[hybrid DFT (HSE06)] interstitial H in a stack of orthorhombic Hf0.5Zr0.5O2 between TiN(111) electrodes, 2.6 Å inside the electrode from interface 1, 6.3×10¹³ per cm² (remark: one site in one model; run without spin): Bader charge on H = -0.42 e
[rev-vdW-DF2] the reaction CO* → C* + O* on Ru(0001) precovered with 5.9 CO per nm², 1.02 nm² cell (remark: this method missed its lab check on clean surfaces' barriers; any barrier to entering the layer is left out): TS energy vs. gas-phase reactant = 0.12 eV
[CCSD(T)//PBE0-D3(BJ)] the gas-phase reaction TiBr3 → TiBr2 + Br (remark: not checked against measurements): enthalpy change for the reaction at 298 K = 370.9 kJ/mol
[rev-vdW-DF2] the reaction CH2NH2* → CH2* + NH2* on Mo(111): C-N separation at the saddle point for the dissociating bond = 2.07 Å, ν_imag of the transition state (magnitude, slab frozen) = 391 1/cm, q_ads(TS), net Bader charge = -0.73 e, E_ZPE(TS) − E_ZPE(IS) = -0.11 eV
[r2SCAN+rVV10] antipolar Pbca HfO₂ (010) slab in vacuum (6 cation layers), indexed with a = 10.0 Å, b = 5.2 Å, c = 5.0 Å, coverage of 2 H₂O per 50 Å² on each surface (remark: not checked against measurements): energy with respect to the bulk monoclinic (P21/c) phase and isolated H₂O at 0 K = 180.7 meV per cation, E(parent bulk) − E(monoclinic P21/c bulk) = 24.0 meV per cation
[DFT (LDA)] Hf₀.₅Zr₀.₅O₂ (polar orthorhombic, Pca2_1) co-doped with Gd on 6.25% and Ga on 6.25% of cation sites, with charge-compensating vacancies on 3.12% of the O sublattice, zero stress, single Hf₁₄Zr₁₄Gd₂Ga₂O₆₂ SQS, lowest-energy unconstrained switching path found, 32 f.u. reversed (remark: not checked against measurements; may be too low): barrier height for polarization switching = 58.8 meV per formula unit
[DFT (PBEsol)] 4-atom rhodium nucleus on the clean α-MoO₃(010) surface, most stable configuration found, no reaction with the surface (remark: the same calculation in r2SCAN+rVV10 missed its lab check; may include a change of the surface itself; an atom lies within the surface): energy cost of splitting off one atom as an isolated adatom = 0.88 eV
[transition-state theory on r2SCAN+rVV10 (no better than guessing on published processes)] pristine Pt(111) compared with an amorphous Si₃N₄ surface carrying 4.3 NH₂ and 4.3 NH groups per nm², initial uptake of MoF6 with no inhibitor, precursor gas at 10 Pa (remark: this method missed its lab check on sticking probabilities; first steps on ideal surfaces, not a film's selectivity; one patch of a glass that a learned potential made; the limits are for a further step that takes 1 s or no time; the slab has a lower form; this approach missed its lab check on selectivity; uptake on Pt(111) may be too high): lower bound on log10 of the ratio of uptake rates, Pt(111) to Si₃N₄, at 250 °C = -16.4, lower bound on log10 of the ratio of uptake rates, Pt(111) to Si₃N₄, at 400 °C = -15.1, lower bound on log10 of the ratio of uptake rates, Pt(111) to Si₃N₄, at 550 °C = -14.0, orders of magnitude by which uptake on Pt(111) is faster than on Si₃N₄ at 250 °C, upper limit = -5.2, orders of magnitude by which uptake on Pt(111) is faster than on Si₃N₄ at 400 °C, upper limit = -3.7, orders of magnitude by which uptake on Pt(111) is faster than on Si₃N₄ at 550 °C, upper limit = -2.4
[DFT (r2SCAN)] one added water molecule (whole or as two hydroxyls) in amorphous InGaZnO4 of low density (5.24 g/cm³), at a site beside a void where it rests at charge 0 as two hydroxyls, with O bonded to Zn at 1.99 Å, Zn at 2.04 Å, In at 2.25 Å, and O bonded to Zn at 2.02 Å, In at 2.18 Å (remark: a learned potential made the glass; not checked against measurements, and a related check on crystals missed; one site in one model): energy of two hydroxyls relative to the intact molecule = -0.06 eV
[r2SCAN+rVV10] pristine Cu(100), surface Cu atom (bonded to H and 8 Cu, and to Si of the adsorbate; 0.1 Å above the adsorbate-free surface's top heavy atom; Cu-Cu 2.47 to 2.68 Å, Cu-adsorbate Si 2.38 Å; one of 2 alike) beside reacted SiH4 (split into SiH2 (on Cu) and 2 × H (on Cu)), coverage 0.99 × 10¹⁴ cm⁻² (remark: other products may be lower): Cu-H bond distance = 1.57 Å
[hybrid DFT (HSE06)] alpha-alumina [R-3c], aluminum-site vacancy (VAl), charge 0, spin 3/2, about C3 symmetry, nucleus: Al with 6 O at 1.85 to 1.97 Å, 4.0 Å from the atom with the most spin, mean of 3 alike (remark: the ground state is unsure): ²⁷Al nuclear quadrupole coupling constant (NQCC) = 2.72 MHz, asymmetry of the EFG tensor = 0.71, integrated spin magnetization in the atom's Voronoi volume = 0.006 electrons, s-orbital spin population in the atom's PAW sphere = 0.001 electrons, N_p↑ − N_p↓ in the atom's PAW sphere = 0.003 electrons, d-orbital spin population in the atom's PAW sphere = 0.002 electrons
[r2SCAN+rVV10] amorphous SiBCN with 8% H (modelled as Si28B24N54C8H10), reaction B-C + HF → B-F + H-C of one molecule with one B-C bond, at one 1.61 Å bond picked as typical, with the attacked B bonded to 2 N and 1 C, and the leaving C to 1 B and 3 Si at angles of 102°, 110° and 132° to the bond (remark: this method missed its lab check on reaction energies; the glass is a bond-switching model; this glass's gap and easiest reactions may be those of defects): E(product) − E(empty glass) − E(free molecule) = -1.10 eV